First-principles data

Task: estimate the an optimally tuned hybrid with spin-orbit coupling result for Ca3Zr2O7 (Cmc21).
Answer: theoretical band gap 6.51 eV